DFT results

bare Pt(111), Pt atom (in C9H15Pt; bonded to 8 C) of the adsorbed product of the step Pt(MeCp)Me3 → C9H15Pt* + H* (Pt(MeCp)Me3 dissociates at a C-H bond of the ring's methyl), coverage 0.94 per nm² by r²SCAN+rVV10 (remark: the program warned about the relaxation's electronic state; the product may have lower forms) → distance from Pt to its nearest bonded C neighbour 2.05 angstrom, distance from Pt to its farthest bonded C neighbor 2.49 angstrom, z coordinate relative to the highest non-hydrogen atom of the slab without adsorbate 4.5 angstrom
hexagonal La2O3, Si_La center, charge 0, spin 1/2, about Cs symmetry, nucleus: La with 7 O at 2.33 to 2.84 Å, 3.8 Å from the atom with the most spin by r²SCAN on HSE06 geometries (remark: this charge is never the stable one; probably depends on the cell's size) → Voronoi spin population of the atom 0.112 electrons
oxidative addition Mo(CH2CHCHCH2)2(g) + H2(g) → MoH2(CH2CHCHCH2)2(g) by PBE0-D3(BJ)//ωB97X-D3(BJ) (remark: the same calculation in ωB97M-V missed its lab check on activation energies; a lower saddle may exist) → enthalpy of the transition state at 298 K relative to the separated reactants for step 2 of 2 on the triplet pathway 9.5 kJ mol⁻¹
4H-SiC (No. 186), Si_C-H_i, C(h) site, total magnetization 1 μ_B (q = 0) and 0 μ_B (q = -1), metastable structure at q = -1 by DD-r²SCAN (remark: one charge is never the lowest (negative U); such values missed their lab check) → spectral width of the emission at T = 0 K (e⁻ capture, initial q = 0) 0.50 eV, emission bandwidth at 0 K for hole capture by a center of charge -1 0.49 eV